Simulation summary

InAl3As4 [P-43m], Te on As's site, an ordered alloy, with the pure elements as reservoirs
functional: r²SCAN with HSE06 band edges
remark: not checked against measurements
midgap formation energy: 0.45 eV
lowest-formation-energy charge state at midgap: 1 e

ordered inverse spinel zinc orthostannate [P4₁22], point defect Cuᵢ, using elemental reference phases for the atomic chemical potentials
functional: rev-vdW-DF2 with HSE06 band edges
remark: a lower state may be missing; not checked against measurements
midgap formation energy: 1.45 eV
lowest-formation-energy charge state at midgap: 1 e

Ga₇AlAs₈ [F4̄3m], point defect P_{As}, ordered alloy, 16e site, 1 Al + 3 Ga neighbours at a mean 2.45 Å, pure elements as reservoirs
functional: r²SCAN with HSE06 band edges
remark: not checked against measurements
midgap formation energy: -0.13 eV
lowest-formation-energy charge state at midgap: 0.00 e

Zn4SeS3 [P-43m], Si on S's site, an ordered alloy, in the growth that favours it most, with chemical potentials relative to the elements of 0 eV for Si and -1.97 eV for S
functional: r²SCAN with HSE06 band edges
remark: not checked against measurements
midgap formation energy: 2.59 eV